Calculated properties

Task: estimate the r2SCAN result for a CuAu-ordered InGaP$_{2}$(210) slab.
Answer: surface energy σ 0.92 J m-2

Task: estimate the r2SCAN result for a zircon-type thorium orthosilicate(100) slab.
Answer: surface energy σ 0.91 J m-2

Q: What does r2SCAN give for a SrCu$_{9}$Si$_{4}$(101) slab in I4/mcm?
A: The surface energy σ is 1.48 J m-2.

Q: What does r2SCAN give for a (100) slab of triclinic As2CdGeK in No. 2?
A: The surface energy σ is 0.27 J m-2.

Q: What does r2SCAN give for a Lu$_{2}$Ir$_{5}$B$_{4}$(010) slab in Fmmm?
A: The surface energy σ is 2.04 J m-2.

Q: What does r2SCAN give for a Mg$_{15}$Cd$_{8}$ZnTe$_{8}$Se$_{16}$(13$\bar{1}$) slab in P1?
A: The surface energy σ is 0.38 J m-2.

Q: What does r2SCAN give for an Au$_{2}$Ga$_{2}$Sb(01$\bar{1}$1) slab in P$\bar{3}$m1?
A: The surface energy σ is 0.28 J m-2.

Task: estimate the r2SCAN result for an Y$_{2}$Sc$_{3}$Rh$_{2}$(101) slab in C2/m.
Answer: surface energy σ 1.16 J m-2

Q: What does r2SCAN give for an Os$_{2}$Ir(130) slab in Cmcm?
A: The surface energy σ is 3.39 J m-2.

Q: What does r2SCAN give for a HfCuGe(21$\bar{3}$1) slab in P$\bar{6}$2m?
A: The surface energy σ is 1.58 J m-2.

Q: What does r2SCAN give for a ScZr$_{2}$Bi(110) slab in I$\bar{4}$?
A: The surface energy σ is 1.00 J m-2.

Task: estimate the r2SCAN result for a rosiaite-type strontium metaantimonate(0001) slab.
Answer: surface energy σ 0.92 J m-2

Q: What does r2SCAN give for a CuPd$_{5}$S$_{8}$(100) slab in F$\bar{4}$3m?
A: The surface energy σ is 0.64 J m-2.

Q: What does r2SCAN give for a Ca$_{2}$Pt$_{7}$ZnP$_{3}$(114) slab in I$\bar{4}$m2?
A: The surface energy σ is 1.27 J m-2.

Q: What does r2SCAN give for a Ru$_{4}$Al$_{3}$B$_{2}$(310) slab in P4/mmm?
A: The surface energy σ is 2.53 J m-2.

Q: What does r2SCAN+rVV10 give for the (110) surface of Sc8Te in I4/mmm?
A: The surface energy σ is 1.02 J m-2.

Task: estimate the r2SCAN result for an orthorhombic molybdenum nickel boride(121) slab (non-spin-polarized).
Answer: surface energy σ 3.23 J m-2

Q: What does r2SCAN give for a KCu$_{4}$Se$_{2}$(01$\bar{1}$2) slab in R$\bar{3}$m?
A: The surface energy σ is 0.20 J m-2.

Task: estimate the r2SCAN+rVV10 result for a CuZn$_{2}$AlSe$_{4}$(110) slab in I$\bar{4}$2m.
Answer: surface energy σ 0.60 J m-2

Task: estimate the r2SCAN result for a Rb$_{3}$MnBr$_{5}$(211) slab in I4/mcm (remark: perhaps lowered by a distortion).
Answer: surface energy σ 0.17 J m-2

Task: estimate the r2SCAN+rVV10 result for a Pt$_{4}$SeS$_{3}$(114) slab in P$\bar{4}$m2.
Answer: surface energy σ 1.24 J m-2

Q: What does r2SCAN give for a Th$_{4}$Ge$_{3}$N$_{2}$(10$\bar{1}$) slab in C2/m?
A: The surface energy σ is 1.12 J m-2.

Q: What does r2SCAN give for the (11-23) surface of Dy2Fe14Al3 in R3m?
A: The surface energy σ is 1.95 J m-2.

Task: estimate the r2SCAN+rVV10 result for a BaEr$_{2}$Se$_{4}$(001) slab in Pnma.
Answer: surface energy σ 0.77 J m-2